Computed values

compound, space group, system, functional, remark, result
bixbyite indium oxide, -, "substitutional C impurity at the O site, net spin 1 μB at charge +3 and 0 μB at charge +2", hybrid DFT (HSE06), it has rearranged away from the named sites; a lower state was found; one charge is never the lowest (negative U); from an extrapolated curve; such values missed their lab check, "structural relaxation energy of the q = +2 state from the atomic positions of the q = +3 state 0.93 eV; HR factor, q = +2, starting at the q = +3 geometry 45"
orthorhombic Si2CN4 (silicon carbodiimide nitride), "Aea2, No. 41", "substitutional In impurity at the C site, with the pure elements as reservoirs", r²SCAN with HSE06 band edges, not converged with the cell's size; not checked against measurements, E_form (EF at midgap) 3.95 eV; stable charge state q at midgap EF -1 e
MoO2Br2 on Al/Mo(110) at an Al precoverage of 14.3 atoms/nm², -, 1.12 nm² cell, r²SCAN+rVV10//rev-vdW-DF2, the same calculation in rev-vdW-DF2 missed its lab check on clean surfaces; an adsorbed state may be short-lived; it may split as it lands, "surface binding energy of the adsorbate, Eb (negative if bound) -4.85 eV; shift in adsorption energy vs. the clean surface (positive if weaker) 1.19 eV"
HfZrO4 (HZO), "P21, No. 4", "Cr interstitial, an ordered alloy", r²SCAN with HSE06 band edges, a lower state may be missing, "E_ZPL (hole capture, initial charge +2) 3.45 eV; structural relaxation energy after a defect of charge +2 captures a hole 0.96 eV; average vibrational quantum for hole capture by a center of charge +2 63 meV; Huang–Rhys factor S (lower bound, hole capture, q = +2) 15.2; classical hole capture barrier from the configuration coordinate diagram (initial charge +2) 1.60 eV; 300 K emission peak width (FWHM) for capture of a VBM hole by the +2 charge state 0.63 eV"
amorphous GaZnO_x (Ga/Zn = 5/1), -, "Ga atom (with a share of the trapped electrons; neighbours O at 1.87, 1.87 and 1.94 Å; nearest metal Ga at 2.39 Å; 1.63 Å from the defect) at an O vacancy with one H 2.2 Å away (charge -1; as H on metal; the missing O was bonded to 2 Ga and 1 Zn; the metals nearest to the vacant site are Ga at 1.6 Å, Ga at 1.7 Å, Zn at 2.4 Å, Ga at 3.0 Å and Ga at 3.1 Å)", r²SCAN ΔSCF, "not checked against measurements; a learned potential made the glass; metals trap two of the electrons; without the cell's charged background, about 0.2 eV higher per unit of positive charge", Ga 2p core-level binding energy shift relative to the Ga average in the defect-free film -0.29 eV
cubic Au (gold), "Fm-3m, No. 225", "Hf diffusing by the vacancy mechanism, on Au's site, paired with a vacancy of Au", DFT (r2SCAN), -, Bader atomic charge of hafnium in the transition-state configuration 2.00 e; local magnetic moment on Hf in the transition state 0 μB; transition-state relaxation volume -1.3 Å³; minimum Hf-Au distance at the transition state 2.71 Å
W(110)/a-HfO2/W(110) (+6.2 O/nm²), -, O atom (bonded to 2 Hf at 2.10 to 2.25 Å and 2 W at 2.14 to 2.28 Å; 2.9 Å from the defect's centre; 1.7 Å into the amorphous HfO2 from the electrode's outer plane) at interstitial H (1.2 Å outside the electrode's outer plane) in a stack, LAK ΔSCF on r²SCAN geometries, "atoms' shifts narrowly missed their lab check; one small model of the interface; the stack has a lower, rebuilt form; the shift's zero is unsure by a few tenths of an eV", "EB(O 1s) − ⟨EB⟩(O 1s in defect-free amorphous HfO2, 3–5.5 Å from the metal) -0.26 eV"
gaseous TiCp(OH)2, -, name: (cyclopentadienyl)dihydroxotitanium, binary-encounter-Bethe (BEB) theory on Hartree-Fock orbitals with an ωB97M-V threshold, not checked against measurements, electron-impact total ionization cross section (TICS) at 8 eV 0.0610 Å²; electron-impact total ionization cross section (TICS) at 10 eV 0.366 Å²; electron-impact total ionization cross section (TICS) at 12 eV 1.11 Å²; electron-impact total ionization cross section (TICS) at 15 eV 2.54 Å²; electron-impact total ionization cross section (TICS) at 20 eV 5.94 Å²
MgO, Fm-3m, "Ga on Mg's site next to Li on Mg's site, charge -1, spin 1/2, about C2v symmetry, nucleus: O with 5 Mg at 2.05 to 2.12 Å and 1 Ga at 2.18 Å, 2.18 Å from the atom with the most spin, mean of 2 alike", hybrid DFT (HSE06), this charge is never the stable one, atomic p spin population ρp (PAW sphere) 0.049 electrons
RuCl2(CO)3 adsorbed on the Al-terminated RuAl(100) surface precovered with 14.9 Al atoms/nm², -, 1.07 nm² cell, r²SCAN+rVV10//rev-vdW-DF2, the same calculation in rev-vdW-DF2 missed its lab check on clean surfaces; it may split as it lands; an adsorbed state may be short-lived; the layer is metastable, shift in adsorption energy vs. the clean surface (positive if weaker) -0.46 eV
gas-phase dissociation PtCpMe3 → PtCpMe2 + CH3, -, -, B2GP-PLYP-D3(BJ)//ωB97X-D3(BJ), not checked against measurements, bond dissociation energy at 0 K 2.31 eV
the reaction Si2H6* → SiH3SiH2* + H* on Si-terminated TaSi2(10-12) precovered with 6.5 I per nm², -, 1.53 nm² cell, rev-vdW-DF2, "this method missed its lab check on clean surfaces' barriers; the surface itself rearranges; the layer rearranges into a higher form than its reference, and a lower one may exist; the search may have missed a lower arrangement of the layer; any barrier to entering the layer is left out", "apparent activation barrier, referenced to the gas-phase reactant 0.85 eV"